Simulation summary

compound, space group, method, energy of mixing from CdZn2STe2 and CdZn2SSe2 in the C222 structure [meV/atom]
Cd2Zn4S2Te3Se, "C2, No. 5", HSE, 8.421